Relaxed structures from a DFT study of these cases:
- SiH3(NSi2H6) adsorbed on a full inhibitor layer of butanethiol (bound by BuSH → C4H9S* + ½ H2; 6.1 per nm²) on bare W(110)
- the reaction SiH3(NSi2H6) → SiH2(NSi2H6)* + H* at a full inhibitor layer of butanethiol (bound by BuSH → C4H9S* + ½ H2; 6.1 per nm²) on bare W(110)
- the reaction SiH3(NSi2H6) → SiH3* + NSi2H6* at a full inhibitor layer of butanethiol (bound by BuSH → C4H9S* + ½ H2; 6.1 per nm²) on bare W(110)
- the reaction [C4H9S]* + SiH3(NSi2H6) → NSi2H6* + [C4H9S]SiH3 at a full inhibitor layer of butanethiol (bound by BuSH → C4H9S* + ½ H2; 6.1 per nm²) on bare W(110)
- SiH3(NSi2H6) adsorbed on a full inhibitor layer of butanethiol (bound by BuSH → C4H9S* + ½ H2; 6.1 per nm²), less one molecule per cell, on bare W(110)
- the reaction SiH3(NSi2H6) → SiH2(NSi2H6)* + H* at a full inhibitor layer of butanethiol (bound by BuSH → C4H9S* + ½ H2; 6.1 per nm²), less one molecule per cell, on bare W(110)
- the reaction SiH3(NSi2H6) → SiH3* + NSi2H6* at a full inhibitor layer of butanethiol (bound by BuSH → C4H9S* + ½ H2; 6.1 per nm²), less one molecule per cell, on bare W(110)
- the reaction [C4H9S]* + SiH3(NSi2H6) → NSi2H6* + [C4H9S]SiH3 at a full inhibitor layer of butanethiol (bound by BuSH → C4H9S* + ½ H2; 6.1 per nm²), less one molecule per cell, on bare W(110)

They can include metastable forms and reference structures, such as a clean host or a free molecule. Learned potentials proposed many of the starting structures, and made any amorphous part.

A slab (C36H90NS9Si3W84), relaxed in r2SCAN+rVV10 with the first 42 atoms held:
223
Lattice="12.9382 0 0 -5.9863 11.47 0 0 0 32.5" pbc="T T F"
W 3.862 0.273 6
W 11.586 0.819 6
W 6.373 1.365 6
W 1.159 1.912 6
W 8.883 2.458 6
W 3.669 3.004 6
W -1.545 3.55 6
W 6.179 4.096 6
W 0.965 4.643 6
W 8.69 5.189 6
W 3.476 5.735 6
W -1.738 6.281 6
W 5.986 6.827 6
W 0.772 7.374 6
W 8.497 7.92 6
W 3.283 8.466 6
W -1.931 9.012 6
W 5.793 9.558 6
W 0.579 10.104 6
W -4.635 10.651 6
W 3.09 11.197 6
W 0 0 8.235
W 7.724 0.546 8.235
W 2.51 1.092 8.235
W 10.235 1.639 8.235
W 5.021 2.185 8.235
W -0.193 2.731 8.235
W 7.531 3.277 8.235
W 2.317 3.823 8.235
W 10.042 4.37 8.235
W 4.828 4.916 8.235
W -0.386 5.462 8.235
W 7.338 6.008 8.235
W 2.124 6.554 8.235
W -3.09 7.101 8.235
W 4.635 7.647 8.235
W -0.579 8.193 8.235
W 7.145 8.739 8.235
W 1.931 9.285 8.235
W -3.283 9.832 8.235
W 4.441 10.378 8.235
W -0.772 10.924 8.235
W 3.857 0.275 10.45
W 8.878 2.466 10.449
W 3.684 2.997 10.444
W -4.624 10.651 10.446
W 11.589 0.819 10.484
W 6.383 1.353 10.453
W 1.164 1.912 10.494
W -1.545 3.557 10.499
W 6.17 4.102 10.458
W 0.972 4.639 10.492
W 8.692 5.186 10.458
W 3.472 5.74 10.504
W -1.75 6.287 10.453
W 5.988 6.829 10.477
W 0.752 7.362 10.484
W 8.489 7.92 10.455
W 3.276 8.449 10.474
W -1.925 9.011 10.453
W 5.793 9.562 10.495
W 0.577 10.098 10.465
W 3.103 11.205 10.49
W 7.713 0.55 12.62
W 2.517 1.099 12.623
W 5.018 2.167 12.638
W -0.206 2.709 12.612
W 7.523 3.265 12.628
W 10.037 4.367 12.628
W 4.85 4.898 12.627
W -3.099 7.097 12.623
W -0.593 8.204 12.635
W 7.159 8.744 12.613
W -3.279 9.823 12.633
W 4.391 10.289 12.629
W -0.789 10.925 12.643
W 2.348 3.785 12.735
W 7.339 5.994 12.658
W 2.118 6.604 12.678
W 1.886 9.289 12.665
W 10.2 1.636 12.768
W -0.428 5.48 12.776
W 4.637 7.611 12.801
W -5.963 11.436 12.758
S 11.246 0.232 14.437
S 0.671 4.108 14.448
S 9.051 3.053 14.521
S -1.568 6.876 14.52
S 6.58 7.36 14.536
S 0.794 10.631 14.485
S -4.14 11.103 14.521
S 4.25 3.434 14.56
S 3.335 6.802 14.757
H 3.708 0.574 15.732
H 6.892 1.233 15.73
H 2.49 8.901 15.696
H 6.261 3.992 15.759
H 9.086 5.104 15.791
H 8.467 8.168 15.804
H -1.417 8.916 15.8
H 8.362 0.254 15.949
H 10.633 4.244 15.927
C 7.268 0.229 15.952
C 2.642 0.517 15.974
H 2.239 1.534 15.978
C 5.206 4.14 16.008
C 9.546 4.129 15.979
H 4.987 5.21 16.016
C -1.027 7.911 15.989
H 0.066 7.952 15.953
C 3.219 8.156 16.022
C 7.391 8.178 16.003
H 4.206 8.629 16.018
H 7.051 9.217 15.995
C 11.67 0.848 16.14
H -0.181 0.941 16.122
H 11.236 1.849 16.174
C 1.06 4.694 16.174
H 2.149 4.766 16.187
H 0.651 5.704 16.206
H 0.922 2.814 17.215
H -0.558 3.756 17.249
H 7.389 6.426 17.247
H -2.651 7.266 17.234
H -3.178 10.237 17.205
H 5.632 10.447 17.202
H -0.38 11.13 17.186
C 0.717 11.127 17.237
H 4.12 11.33 17.241
H 5.123 2.422 17.301
H 3.689 3.424 17.35
H 7.993 3.385 17.257
C 4.785 3.466 17.299
C 9.083 3.498 17.278
C 0.534 3.835 17.301
C -1.555 7.31 17.277
H 5.916 7.367 17.335
C 7.008 7.455 17.28
H 1.01 10.075 17.328
C -3.628 11.237 17.261
C 5.207 11.453 17.286
H 9.483 2.48 17.361
H -1.219 6.27 17.365
H 1.833 7.309 17.441
C 2.899 7.56 17.384
H -4.707 11.071 17.359
H 3.432 6.606 17.497
H 3.952 0.642 18.415
H 6.839 1.466 18.4
H 9.066 5.313 18.437
H -1.459 9.129 18.425
H 2.79 9.443 18.434
C 7.168 0.424 18.473
C 2.869 0.5 18.498
H 8.264 0.462 18.478
H 2.443 1.51 18.518
C 5.309 4.193 18.535
H 6.399 4.281 18.475
C 9.498 4.308 18.503
H 10.584 4.454 18.486
H 4.931 5.222 18.526
C -1.116 8.091 18.511
H -0.021 8.145 18.532
C 7.522 8.164 18.529
H 8.612 8.255 18.475
C 3.277 8.468 18.548
H 4.353 8.668 18.503
H 7.143 9.193 18.536
C 11.598 0.617 18.616
H -0.25 0.724 18.639
C 0.95 4.432 18.647
H 11.204 1.639 18.655
H 2.044 4.505 18.68
H 0.584 5.463 18.712
H 0.801 2.601 19.812
C 4.913 3.51 19.838
C 0.448 3.635 19.843
C 9.093 3.654 19.817
H -2.718 7.442 19.83
C -1.625 7.482 19.811
C 7.118 7.461 19.818
H -3.015 10.241 19.81
C -3.448 11.245 19.796
H -0.407 11.244 19.808
C 0.686 11.279 19.776
C 5.145 11.313 19.841
H 5.31 2.493 19.889
H 9.55 2.666 19.926
H 3.825 3.439 19.929
H 8.01 3.521 19.882
H -0.645 3.607 19.872
H 7.509 6.44 19.851
H -1.26 6.458 19.939
H 6.029 7.396 19.903
C 2.919 7.862 19.899
H 1.047 10.254 19.889
H 5.564 10.304 19.859
H -4.529 11.133 19.92
H 4.056 11.214 19.857
H 3.405 6.89 20.031
H 1.841 7.699 19.985
H 7.013 0.381 20.643
H 2.92 0.317 20.665
H 5.286 4.058 20.707
H 9.403 4.262 20.671
H 7.493 7.989 20.698
H -1.296 8.063 20.676
H 3.226 8.506 20.726
H 11.436 0.347 20.762
H 0.795 4.074 20.78
H 0.52 6.439 22.033
H 9.201 6.229 22.099
H -1.347 2.715 22.209
N -1.538 5.188 23.185
Si -2.801 6.377 23.238
H -2.156 7.713 23.179
H 9.519 3.397 23.265
Si 10.999 3.504 23.317
Si 0.12 5.692 23.251
H 0.951 4.466 23.365
H 0.37 6.56 24.429
H 9.353 6.275 24.495
H -1.457 2.932 24.6

A slab (C36H90NS9Si3W84), relaxed in r2SCAN+rVV10 with the first 42 atoms held:
223
Lattice="12.9382 0 0 -5.9863 11.47 0 0 0 32.5" pbc="T T F"
W 3.862 0.273 6
W 11.586 0.819 6
W 6.373 1.365 6
W 1.159 1.912 6
W 8.883 2.458 6
W 3.669 3.004 6
W -1.545 3.55 6
W 6.179 4.096 6
W 0.965 4.643 6
W 8.69 5.189 6
W 3.476 5.735 6
W -1.738 6.281 6
W 5.986 6.827 6
W 0.772 7.374 6
W 8.497 7.92 6
W 3.283 8.466 6
W -1.931 9.012 6
W 5.793 9.558 6
W 0.579 10.104 6
W -4.635 10.651 6
W 3.09 11.197 6
W 0 0 8.235
W 7.724 0.546 8.235
W 2.51 1.092 8.235
W 10.235 1.639 8.235
W 5.021 2.185 8.235
W -0.193 2.731 8.235
W 7.531 3.277 8.235
W 2.317 3.823 8.235
W 10.042 4.37 8.235
W 4.828 4.916 8.235
W -0.386 5.462 8.235
W 7.338 6.008 8.235
W 2.124 6.554 8.235
W -3.09 7.101 8.235
W 4.635 7.647 8.235
W -0.579 8.193 8.235
W 7.145 8.739 8.235
W 1.931 9.285 8.235
W -3.283 9.832 8.235
W 4.441 10.378 8.235
W -0.772 10.924 8.235
W 3.858 0.275 10.45
W 8.878 2.466 10.449
W 3.684 2.997 10.443
W -4.624 10.651 10.447
W 11.589 0.819 10.485
W 6.382 1.353 10.453
W 1.164 1.912 10.494
W -1.545 3.557 10.499
W 6.17 4.102 10.458
W 0.972 4.638 10.492
W 8.692 5.185 10.457
W 3.472 5.739 10.505
W -1.75 6.288 10.452
W 5.988 6.83 10.477
W 0.752 7.361 10.484
W 8.489 7.92 10.455
W 3.276 8.449 10.474
W -1.925 9.011 10.453
W 5.793 9.562 10.495
W 0.578 10.097 10.465
W 3.103 11.205 10.49
W 7.713 0.55 12.619
W 2.518 1.099 12.622
W 5.019 2.167 12.638
W -0.204 2.71 12.613
W 7.523 3.265 12.629
W 10.037 4.367 12.626
W 4.851 4.898 12.625
W -3.098 7.096 12.624
W -0.593 8.203 12.634
W 7.159 8.743 12.615
W -3.278 9.822 12.633
W 4.391 10.29 12.63
W -0.789 10.925 12.644
W 2.349 3.783 12.738
W 7.339 5.995 12.659
W 2.117 6.603 12.678
W 1.886 9.289 12.666
W 10.197 1.636 12.768
W -0.43 5.479 12.777
W 4.636 7.612 12.799
W -5.963 11.434 12.76
S 11.246 0.233 14.436
S 0.671 4.109 14.449
S 9.055 3.06 14.522
S -1.565 6.878 14.521
S 6.59 7.357 14.541
S 0.798 10.635 14.486
S -4.139 11.103 14.519
S 4.248 3.434 14.558
S 3.337 6.799 14.756
H 3.709 0.565 15.735
H 6.912 1.24 15.727
H 2.484 8.891 15.706
H 6.256 3.99 15.761
H 9.107 5.12 15.782
H 8.5 8.11 15.808
H -1.399 8.921 15.798
H 8.374 0.25 15.949
H 10.643 4.243 15.927
H 0.081 7.951 15.942
C 7.28 0.234 15.951
C 2.642 0.514 15.974
H 2.244 1.533 15.976
C 5.2 4.138 16.009
C 9.555 4.14 15.977
H 4.983 5.208 16.018
C -1.011 7.915 15.986
C 3.218 8.148 16.025
C 7.424 8.152 16.008
H 4.202 8.627 16.021
H 7.116 9.201 16.001
C 11.653 0.843 16.145
H -0.203 0.977 16.125
H 11.181 1.825 16.194
C 1.055 4.689 16.178
H 2.143 4.778 16.19
H 0.63 5.693 16.218
H 0.953 2.803 17.209
H -0.547 3.713 17.242
H 7.366 6.399 17.248
H -2.63 7.276 17.238
H -3.195 10.232 17.205
H 5.694 10.432 17.192
C 0.723 11.138 17.236
H -0.374 11.157 17.186
H 4.144 11.248 17.234
H 5.112 2.415 17.296
H 3.681 3.421 17.346
H 7.988 3.428 17.256
C 4.777 3.46 17.297
C 9.08 3.521 17.277
C 0.543 3.815 17.299
C -1.535 7.317 17.276
H 5.925 7.388 17.339
C 7.02 7.44 17.284
H 1 10.081 17.324
C -3.635 11.236 17.26
C 5.225 11.418 17.282
H 9.461 2.496 17.362
H -1.202 6.276 17.364
H 1.844 7.271 17.438
C 2.905 7.543 17.385
H -4.717 11.08 17.358
H 3.457 6.6 17.498
H 3.951 0.629 18.414
H 6.876 1.472 18.403
H 9.098 5.338 18.434
H -1.434 9.135 18.424
H 2.754 9.42 18.437
C 7.186 0.424 18.474
H 8.283 0.443 18.48
C 2.867 0.495 18.497
H 2.448 1.507 18.517
C 5.301 4.181 18.536
H 6.391 4.264 18.477
C 9.51 4.325 18.501
H 10.599 4.449 18.484
H 4.929 5.212 18.53
C -1.089 8.099 18.508
C 7.555 8.129 18.534
H 0.006 8.153 18.523
H 8.648 8.186 18.479
H 4.333 8.68 18.509
H 7.209 9.169 18.544
C 11.586 0.59 18.617
H -0.268 0.747 18.642
C 0.94 4.412 18.649
C 3.261 8.456 18.551
H 11.145 1.592 18.662
H 2.032 4.512 18.687
H 0.549 5.435 18.718
H 0.845 2.578 19.815
C 4.901 3.496 19.836
C 0.453 3.598 19.839
C 9.093 3.678 19.815
H -2.683 7.437 19.83
C 7.132 7.435 19.822
C -1.591 7.488 19.81
H -3.025 10.236 19.81
H 5.631 10.268 19.849
C -3.455 11.242 19.795
H -0.4 11.272 19.807
C 0.693 11.285 19.775
C 5.169 11.259 19.838
H 5.292 2.476 19.882
H 9.521 2.676 19.917
H 3.813 3.432 19.927
H -0.639 3.53 19.854
H 8.007 3.577 19.885
H 7.492 6.403 19.853
H -1.217 6.468 19.941
H 6.041 7.404 19.908
C 2.914 7.842 19.9
H 1.033 10.251 19.883
H -4.537 11.133 19.917
H 4.086 11.114 19.855
H 3.421 6.882 20.035
H 1.839 7.654 19.983
H 7.031 0.376 20.644
H 2.913 0.312 20.664
H 5.277 4.037 20.707
H 9.428 4.269 20.67
H 7.522 7.95 20.703
H -1.271 8.075 20.675
H 3.204 8.493 20.729
H 11.439 0.299 20.761
H 0.773 4.053 20.779
H 0.79 6.125 21.975
H 11.21 2.685 22.2
H -3.361 6.578 22.169
H 0.398 3.224 23.231
N -1.37 5.133 23.193
Si -0.047 6.254 23.194
H -0.625 7.621 23.246
Si -1.071 3.427 23.304
Si 9.942 5.723 23.325
H 9.045 4.54 23.363
H 0.828 6.05 24.376
H 11.368 2.876 24.59
H -3.186 6.515 24.567

A slab (C36H90NS9Si3W84), relaxed in r2SCAN+rVV10 with the first 42 atoms held:
223
Lattice="12.9382 0 0 -5.9863 11.47 0 0 0 32.5" pbc="T T F"
W 3.862 0.273 6
W 11.586 0.819 6
W 6.373 1.365 6
W 1.159 1.912 6
W 8.883 2.458 6
W 3.669 3.004 6
W -1.545 3.55 6
W 6.179 4.096 6
W 0.965 4.643 6
W 8.69 5.189 6
W 3.476 5.735 6
W -1.738 6.281 6
W 5.986 6.827 6
W 0.772 7.374 6
W 8.497 7.92 6
W 3.283 8.466 6
W -1.931 9.012 6
W 5.793 9.558 6
W 0.579 10.104 6
W -4.635 10.651 6
W 3.09 11.197 6
W 0 0 8.235
W 7.724 0.546 8.235
W 2.51 1.092 8.235
W 10.235 1.639 8.235
W 5.021 2.185 8.235
W -0.193 2.731 8.235
W 7.531 3.277 8.235
W 2.317 3.823 8.235
W 10.042 4.37 8.235
W 4.828 4.916 8.235
W -0.386 5.462 8.235
W 7.338 6.008 8.235
W 2.124 6.554 8.235
W -3.09 7.101 8.235
W 4.635 7.647 8.235
W -0.579 8.193 8.235
W 7.145 8.739 8.235
W 1.931 9.285 8.235
W -3.283 9.832 8.235
W 4.441 10.378 8.235
W -0.772 10.924 8.235
W 3.685 3.008 10.42
W -1.763 6.276 10.448
W -1.937 9.007 10.445
W 5.82 9.55 10.426
W 3.086 11.199 10.438
W 3.877 0.284 10.47
W 11.588 0.839 10.491
W 6.368 1.381 10.471
W 1.158 1.914 10.491
W 8.866 2.455 10.485
W -1.528 3.551 10.504
W 6.168 4.093 10.482
W 0.964 4.644 10.493
W 8.687 5.182 10.458
W 3.464 5.739 10.487
W 5.984 6.824 10.47
W 0.759 7.367 10.493
W 8.485 7.921 10.459
W 3.279 8.444 10.489
W 0.592 10.111 10.467
W -4.64 10.651 10.476
W 4.483 10.344 12.543
W 2.535 1.107 12.603
W 2.375 3.742 12.61
W 4.867 4.924 12.637
W -3.1 7.12 12.611
W -0.575 8.219 12.647
W -0.813 10.814 12.605
W 7.735 0.554 12.729
W 10.305 1.588 12.721
W 7.559 3.366 12.682
W 10.022 4.38 12.665
W -0.486 5.514 12.739
W 7.343 6.031 12.678
W 4.569 7.601 12.692
W 7.135 8.733 12.676
W 1.864 9.252 12.713
W -3.297 9.81 12.651
W -5.958 11.457 12.691
W 5.019 2.171 12.772
W -0.204 2.798 12.788
W 2.142 6.522 12.754
H 8.516 1.886 13.645
H 5.398 9.104 13.595
S 5.953 0.663 14.393
S 0.9 4.442 14.375
Si 3.087 10.804 14.444
S -1.594 6.948 14.523
H 1.91 9.511 14.547
S -4.232 11.156 14.475
S 11.798 1.543 14.641
S 4.326 3.668 14.648
S 6.944 7.333 14.715
S 8.946 3.714 14.764
S 3.437 6.803 14.806
H 5.111 8.639 15.747
H 6.4 10.656 15.735
H 3.267 1.051 15.816
H -0.088 8.344 15.839
H -1.727 9.001 15.758
H 1.597 1.636 15.868
H 8.526 5.809 15.86
H -3.869 7.753 15.89
C -1.146 8.094 15.947
H 7.962 9.118 15.935
C 2.229 0.749 15.959
H 5.514 5.304 15.977
H 6.317 3.723 16.065
C 5.355 4.233 16.118
C 9.103 4.933 16.123
C 1.13 5.046 16.121
H 10.16 5.211 16.11
H 2.182 5.327 16.083
H 0.518 5.946 16.118
C 8.031 8.036 16.055
H 2.811 8.824 16.09
N 3.712 10.868 16.096
C 5.946 1.087 16.182
H 5.251 1.915 16.216
H -1.498 3.361 16.205
H 10.189 2.131 16.261
C 11.265 2.287 16.268
H 1.713 7.492 16.331
C 2.767 7.76 16.276
Si 5.212 9.991 16.281
H 6.949 1.481 16.35
H 0.103 10.587 17.071
H -1.493 11.284 17.121
C 5.552 0.053 17.217
H -3.416 10.506 17.203
C -3.999 11.434 17.234
H 1.473 3.297 17.316
C 0.854 4.197 17.336
H -0.994 6.462 17.348
H -2.55 7.237 17.318
C -1.479 7.441 17.274
H -5.047 11.124 17.261
H 11.741 0.55 17.438
H 4.24 2.897 17.411
H -0.187 3.895 17.372
C 4.57 3.942 17.388
H 3.641 4.513 17.351
C 7.465 7.599 17.4
H 6.379 7.708 17.376
H 8.571 1.352 17.45
C 11.901 1.628 17.475
H 0.043 1.756 17.466
H 8.923 3.265 17.474
C 8.713 4.338 17.468
H 4.511 7.771 17.53
Si 2.959 11.396 17.54
H 7.636 4.43 17.601
H 7.636 6.534 17.555
C 3.485 7.405 17.57
H 3.578 6.324 17.672
H 5.424 9.877 17.759
H 1.76 10.597 17.809
H -0.008 8.552 18.368
H -1.599 9.267 18.375
C 2.323 0.73 18.511
H 3.353 1.083 18.46
H -2.431 4.856 18.532
H 2.216 5.324 18.549
H 0.596 5.952 18.533
C -1.073 8.311 18.454
H -3.845 8.45 18.537
H 7.657 9.434 18.464
C 5.847 0.668 18.597
H 6.845 1.114 18.577
H 1.707 1.632 18.569
C 1.17 5.024 18.584
C 8 8.405 18.576
H 2.555 9.029 18.633
H 5.179 1.519 18.746
H 10.233 2.056 18.744
H 6.216 3.624 18.722
C 5.322 4.251 18.679
C 9.427 4.976 18.655
H 5.676 5.29 18.659
H 9.259 6.054 18.656
H 3.827 11.229 18.727
C 11.318 2.142 18.787
C 2.807 7.984 18.811
H -1.417 3.208 18.886
H 1.854 7.48 18.98
H 0.472 10.382 19.718
H -3.278 10.454 19.747
C -1.355 7.688 19.815
C -0.231 11.214 19.801
C -3.859 11.378 19.779
H 11.659 0.331 19.926
C 4.493 4.011 19.933
C 0.904 4.345 19.92
H -0.857 6.721 19.925
C 7.547 7.877 19.929
H -1.229 10.797 19.923
H -4.904 11.096 19.912
C 11.832 1.407 20.014
H 4.111 2.986 19.967
H 9.122 3.321 20.034
H 1.427 3.389 19.995
C 8.978 4.403 19.993
H 3.631 4.676 19.98
H -2.423 7.521 19.966
H 6.46 7.795 19.967
H 4.53 8.562 19.975
H -0.158 4.162 20.086
H 7.955 6.886 20.135
C 3.668 7.898 20.062
H -0.036 1.562 20.153
H 7.917 4.597 20.163
H 4.044 6.884 20.227
H -1.003 8.335 20.622
H 5.996 0.294 20.714
H 2.437 0.47 20.664
H 1.258 4.976 20.739
H 7.861 8.54 20.739
H 5.086 4.174 20.836
H 9.534 4.846 20.824
H 11.329 1.753 20.919
H 3.109 8.196 20.952

A slab (C32H78NS8Si2W84), relaxed in r2SCAN+rVV10 with the first 42 atoms held:
205
Lattice="12.9382 0 0 -5.9863 11.47 0 0 0 32.5" pbc="T T F"
W 3.862 0.273 6
W 11.586 0.819 6
W 6.373 1.365 6
W 1.159 1.912 6
W 8.883 2.458 6
W 3.669 3.004 6
W -1.545 3.55 6
W 6.179 4.096 6
W 0.965 4.643 6
W 8.69 5.189 6
W 3.476 5.735 6
W -1.738 6.281 6
W 5.986 6.827 6
W 0.772 7.374 6
W 8.497 7.92 6
W 3.283 8.466 6
W -1.931 9.012 6
W 5.793 9.558 6
W 0.579 10.104 6
W -4.635 10.651 6
W 3.09 11.197 6
W 0 0 8.235
W 7.724 0.546 8.235
W 2.51 1.092 8.235
W 10.235 1.639 8.235
W 5.021 2.185 8.235
W -0.193 2.731 8.235
W 7.531 3.277 8.235
W 2.317 3.823 8.235
W 10.042 4.37 8.235
W 4.828 4.916 8.235
W -0.386 5.462 8.235
W 7.338 6.008 8.235
W 2.124 6.554 8.235
W -3.09 7.101 8.235
W 4.635 7.647 8.235
W -0.579 8.193 8.235
W 7.145 8.739 8.235
W 1.931 9.285 8.235
W -3.283 9.832 8.235
W 4.441 10.378 8.235
W -0.772 10.924 8.235
W 3.272 8.46 10.447
W 3.873 0.293 10.484
W 11.588 0.825 10.484
W 6.371 1.379 10.464
W 1.149 1.896 10.508
W 8.864 2.462 10.469
W 3.654 3.018 10.464
W -1.526 3.548 10.485
W 6.173 4.087 10.481
W 0.952 4.646 10.496
W 8.697 5.188 10.468
W 3.486 5.733 10.452
W -1.747 6.289 10.462
W 5.985 6.821 10.456
W 0.766 7.388 10.462
W 8.488 7.92 10.46
W -1.937 9.002 10.457
W 5.81 9.561 10.464
W 0.58 10.107 10.472
W -4.626 10.646 10.461
W 3.083 11.18 10.458
W 2.508 1.093 12.626
W 10.284 1.649 12.634
W 2.357 3.768 12.648
W 4.864 4.903 12.614
W 7.339 6.03 12.648
W 4.648 7.604 12.65
W 7.132 8.754 12.625
W -3.33 9.821 12.634
W 4.426 10.314 12.606
W -0.83 10.828 12.605
W 7.743 0.54 12.697
W 7.581 3.353 12.705
W 10.033 4.425 12.68
W -0.384 5.441 12.67
W 2.197 6.567 12.671
W -3.1 7.116 12.67
W -0.608 8.201 12.673
W 5.073 2.16 12.751
W -0.18 2.797 12.833
W 1.863 9.203 12.8
W 6.932 11.457 12.781
H 8.62 1.793 13.656
H 2.344 5.996 14.343
S 6.022 0.69 14.395
S 11.767 1.299 14.469
S 3.995 3.582 14.5
S 6.234 7.34 14.476
H 4.442 10.261 14.481
S -4.259 11.068 14.531
Si 2.879 10.786 14.63
S -1.785 7.424 14.691
S 8.934 3.721 14.787
S 0.284 4.386 14.751
N 1.943 9.361 14.845
Si 2.19 7.647 15.038
H 3.203 1.289 15.555
H 4.409 5.614 15.75
H 7.296 9.182 15.7
H 1.488 1.645 15.792
H -1.64 9.563 15.843
H 9.037 0.066 15.912
C 2.245 0.859 15.853
H 7.65 5.482 15.854
H 1.067 7.182 15.911
H 3.427 7.495 15.883
H 5.713 4.419 15.961
C 4.631 4.567 15.962
C 6.516 8.463 15.958
C -2.193 8.642 16.04
H -3.262 8.848 15.965
H 5.561 8.99 16.02
C 8.547 4.926 16.122
H -1.21 5.604 16.096
C 6.259 1.132 16.172
H 7.183 1.715 16.15
H -1.673 3.91 16.16
C -0.829 4.59 16.217
H 9.382 5.63 16.176
C 11.578 1.508 16.302
H 10.633 2.057 16.344
H 5.427 1.797 16.413
H -0.55 2.169 16.595
H 1.004 10.643 16.693
H 4.822 11.033 16.874
H 2.879 4.176 17.129
C 0.367 11.423 17.118
C 2.309 0.177 17.211
C 11.521 0.31 17.228
C 3.966 4.091 17.235
H 7.866 7.375 17.228
C 6.823 7.706 17.233
H -4.367 10.795 17.23
H -0.62 10.969 17.244
H 6.203 6.804 17.286
H -2.683 11.219 17.347
H 6.51 11.295 17.296
H 4.18 3.027 17.386
H 7.477 3.52 17.354
C 8.393 4.121 17.408
H -2.301 7.003 17.408
H -0.752 7.825 17.415
C -1.835 7.995 17.37
H 9.215 3.397 17.471
H 0.546 3.535 17.523
C -0.032 4.468 17.504
H 0.709 5.276 17.541
H 7.872 0.883 18.312
H 0.955 1.464 18.263
H 2.619 1.986 18.349
C 1.981 1.1 18.38
H 4.13 5.917 18.357
H 5.503 8.893 18.42
H 7.142 9.496 18.373
C 6.902 0.398 18.471
H 10.12 1.37 18.452
C 4.433 4.868 18.461
H 5.528 4.862 18.491
C 6.55 8.578 18.454
H -3.371 8.958 18.531
C 11.074 0.849 18.594
H -1.72 3.778 18.637
C -2.292 8.779 18.596
H -1.823 9.766 18.597
C -0.932 4.532 18.733
C 8.373 4.948 18.685
H 7.516 5.619 18.673
H 9.26 5.589 18.713
H -1.439 5.5 18.751
H 6.246 1.165 18.903
H 11.784 1.618 18.922
H 1.714 9.931 19.014
H 4.212 10.512 19.418
C 1.077 10.708 19.445
C 2.127 0.413 19.732
H 2.795 4.26 19.748
H 0.113 10.25 19.679
C 4.93 11.285 19.697
C 3.887 4.285 19.757
C 6.841 7.915 19.793
H -4.481 10.984 19.789
H 3.161 0.106 19.908
H 4.239 3.259 19.901
H 7.421 3.457 19.939
C 8.319 4.08 19.935
H 6.24 7.012 19.928
H 7.893 7.63 19.877
C -1.966 8.073 19.906
H 5.878 10.797 19.927
H 9.183 3.411 19.988
C -0.182 4.328 20.042
H -2.49 7.117 19.985
H -0.895 7.867 19.985
H 0.336 3.364 20.052
H 0.569 5.108 20.189
H 1.53 11.033 20.383
H 1.832 1.075 20.549
H 10.557 0.289 20.613
H 4.202 4.868 20.625
H 6.612 8.59 20.621
H 8.309 4.686 20.843
H -2.257 8.679 20.768
H -0.859 4.353 20.899

A molecule (C4H12SSi), relaxed in r2SCAN+rVV10:
18
C4H12SSi
C -1.612 0.03 2.016
C -0.719 0.749 1.015
C -0.77 0.111 -0.366
C 0.07 0.816 -1.419
S 1.872 0.908 -1.062
H -2.657 0.044 1.695
H -1.315 -1.015 2.124
H -1.561 0.493 3.002
H 0.315 0.752 1.371
H -1.017 1.8 0.934
H -0.471 -0.941 -0.295
H -1.806 0.105 -0.725
H -0.231 1.862 -1.51
H -0.053 0.35 -2.397
Si 2.381 -1.154 -1.085
H 1.799 -1.811 -2.284
H 1.912 -1.894 0.114
H 3.86 -1.206 -1.129
